Simulation summary

isolated neutral F–Ta diatomic system, state: lowest found, energy reference: free atoms | scalar-relativistic r2SCAN (remark: not checked against measurements) | interatomic potential energy U(r) at r = 0.5 Å 951.0 eV | interatomic potential energy U(r) at r = 0.6 Å 515.6 eV | interatomic potential energy U(r) at r = 0.7 Å 285.6 eV
an isolated pair of neutral Ar and Tc atoms, lowest electronic state found, relative to the separate atoms | scalar-relativistic ωB97M-V (remark: not checked against measurements) | interatomic potential energy U(r) at r = 1.2 Å 52.02 eV | interatomic potential energy U(r) at r = 1.3 Å 35.07 eV | interatomic potential energy U(r) at r = 1.4 Å 23.78 eV | interatomic potential energy U(r) at r = 1.5 Å 16.17 eV | interatomic potential energy U(r) at r = 1.6 Å 11.02 eV | interatomic potential energy U(r) at r = 1.8 Å 5.121 eV
isolated neutral Sc–Ga diatomic system, state: lowest found, energy reference: free atoms | scalar-relativistic PBE0 (remark: not checked against measurements) | interatomic potential energy U(r) at r = 0.2 Å 11853.9 eV | interatomic potential energy U(r) at r = 0.25 Å 7211.0 eV | interatomic potential energy U(r) at r = 0.3 Å 4657.7 eV | interatomic potential energy U(r) at r = 0.35 Å 3180.3 eV | interatomic potential energy U(r) at r = 0.4 Å 2273.4 eV | interatomic potential energy U(r) at r = 0.45 Å 1642.6 eV
isolated neutral Sc–Ba diatomic system, state: lowest found, energy reference: free atoms | scalar-relativistic ωB97M-V (remark: not checked against measurements) | interatomic potential energy U(r) at r = 0.6 Å 1069.4 eV | interatomic potential energy U(r) at r = 0.7 Å 636.8 eV | interatomic potential energy U(r) at r = 0.8 Å 407.1 eV | interatomic potential energy U(r) at r = 0.9 Å 272.6 eV | interatomic potential energy U(r) at r = 1 Å 184.6 eV | interatomic potential energy U(r) at r = 1.1 Å 123.7 eV
an isolated pair of neutral Hg and Tl atoms, lowest electronic state found, relative to the separate atoms | scalar-relativistic ωB97M-V (remark: not checked against measurements) | interatomic potential energy U(r) at r = 0.45 Å 8379.1 eV | interatomic potential energy U(r) at r = 0.5 Å 5846.0 eV | interatomic potential energy U(r) at r = 0.6 Å 3098.5 eV | interatomic potential energy U(r) at r = 0.7 Å 1764.5 eV | interatomic potential energy U(r) at r = 0.8 Å 1047.2 eV | interatomic potential energy U(r) at r = 0.9 Å 643.7 eV
an isolated pair of neutral Cl and Ni atoms, lowest electronic state found, relative to the separate atoms | scalar-relativistic r2SCAN (remark: not checked against measurements) | interatomic potential energy U(r) at r = 0.2 Å 9026.1 eV | interatomic potential energy U(r) at r = 0.25 Å 5637.1 eV | interatomic potential energy U(r) at r = 0.3 Å 3665.9 eV | interatomic potential energy U(r) at r = 0.35 Å 2453.4 eV | interatomic potential energy U(r) at r = 0.4 Å 1702.2 eV | interatomic potential energy U(r) at r = 0.45 Å 1225.1 eV
isolated neutral Lu–Pt diatomic system, state: lowest found, energy reference: free atoms | scalar-relativistic CCSD(T) (remark: not checked against measurements; lacks spin-orbit coupling, which matters here) | interatomic potential energy U(r) at r = 1.8 Å 0.146 eV | interatomic potential energy U(r) at r = 2 Å -3.924 eV
isolated neutral He–Re diatomic system, state: lowest found, energy reference: free atoms | scalar-relativistic LDA (remark: not checked against measurements; lacks spin-orbit coupling, which matters here) | interatomic potential energy U(r) at r = 1.2 Å 7.285 eV | interatomic potential energy U(r) at r = 1.3 Å 4.657 eV | interatomic potential energy U(r) at r = 1.4 Å 3.178 eV | interatomic potential energy U(r) at r = 1.5 Å 2.405 eV | interatomic potential energy U(r) at r = 1.6 Å 1.955 eV | interatomic potential energy U(r) at r = 1.8 Å 1.076 eV
an isolated pair of neutral C and Ar atoms, lowest electronic state found, relative to the separate atoms | scalar-relativistic ωB97M-V (remark: not checked against measurements) | interatomic potential energy U(r) at r = 0.8 Å 74.56 eV | interatomic potential energy U(r) at r = 0.9 Å 44.48 eV | interatomic potential energy U(r) at r = 1 Å 26.67 eV | interatomic potential energy U(r) at r = 1.1 Å 16.21 eV | interatomic potential energy U(r) at r = 1.2 Å 10.08 eV | interatomic potential energy U(r) at r = 1.3 Å 6.445 eV
isolated neutral Mg–Si diatomic system, state: lowest found, energy reference: free atoms | scalar-relativistic MP2 (remark: not checked against measurements) | interatomic potential energy U(r) at r = 1.4 Å 12.95 eV | interatomic potential energy U(r) at r = 1.5 Å 9.519 eV | interatomic potential energy U(r) at r = 1.6 Å 6.664 eV | interatomic potential energy U(r) at r = 1.8 Å 2.736 eV | interatomic potential energy U(r) at r = 2 Å 0.629 eV | interatomic potential energy U(r) at r = 2.2 Å -0.375 eV
isolated neutral Ir–Hg diatomic system, state: lowest found, energy reference: free atoms | scalar-relativistic CCSD(T) (remark: not checked against measurements; lacks spin-orbit coupling, which matters here) | interatomic potential energy U(r) at r = 2.4 Å -0.048 eV | interatomic potential energy U(r) at r = 2.6 Å -0.389 eV
an isolated pair of neutral O and W atoms, lowest electronic state found, relative to the separate atoms | scalar-relativistic r2SCAN (remark: not checked against measurements; lacks spin-orbit coupling, which matters here) | interatomic potential energy U(r) at r = 0.8 Å 144.8 eV | interatomic potential energy U(r) at r = 0.9 Å 80.64 eV | interatomic potential energy U(r) at r = 1 Å 44.18 eV | interatomic potential energy U(r) at r = 1.1 Å 22.14 eV | interatomic potential energy U(r) at r = 1.2 Å 8.843 eV | interatomic potential energy U(r) at r = 1.3 Å 0.912 eV
isolated neutral Li–Na diatomic system, state: lowest found, energy reference: free atoms | scalar-relativistic LDA (remark: not checked against measurements) | interatomic potential energy U(r) at r = 0.05 Å 6910.4 eV | interatomic potential energy U(r) at r = 0.07 Å 4444.1 eV | interatomic potential energy U(r) at r = 0.1 Å 2682.8 eV | interatomic potential energy U(r) at r = 0.125 Å 1900.2 eV | interatomic potential energy U(r) at r = 0.15 Å 1401.8 eV | interatomic potential energy U(r) at r = 0.2 Å 828.3 eV
isolated neutral Na–Xe diatomic system, state: lowest found, energy reference: free atoms | scalar-relativistic PBE0 (remark: not checked against measurements) | interatomic potential energy U(r) at r = 0.2 Å 10454.5 eV | interatomic potential energy U(r) at r = 0.25 Å 6449.5 eV | interatomic potential energy U(r) at r = 0.3 Å 4292.8 eV | interatomic potential energy U(r) at r = 0.4 Å 2126.5 eV | interatomic potential energy U(r) at r = 0.45 Å 1539.4 eV | interatomic potential energy U(r) at r = 0.5 Å 1142.5 eV
an isolated pair of neutral Fe and Rb atoms, lowest electronic state found, relative to the separate atoms | scalar-relativistic PBE0 (remark: not checked against measurements) | interatomic potential energy U(r) at r = 0.25 Å 9889.8 eV | interatomic potential energy U(r) at r = 0.3 Å 6551.2 eV | interatomic potential energy U(r) at r = 0.35 Å 4364.5 eV | interatomic potential energy U(r) at r = 0.4 Å 2994.2 eV | interatomic potential energy U(r) at r = 0.45 Å 2138.6 eV | interatomic potential energy U(r) at r = 0.5 Å 1571.8 eV
an isolated pair of neutral C and Ti atoms, lowest electronic state found, relative to the separate atoms | scalar-relativistic Hartree-Fock (remark: not checked against measurements) | interatomic potential energy U(r) at r = 0.1 Å 9702.5 eV | interatomic potential energy U(r) at r = 0.125 Å 6813.3 eV | interatomic potential energy U(r) at r = 0.15 Å 5025.2 eV | interatomic potential energy U(r) at r = 0.2 Å 2961.0 eV | interatomic potential energy U(r) at r = 0.25 Å 1856.9 eV | interatomic potential energy U(r) at r = 0.3 Å 1225.5 eV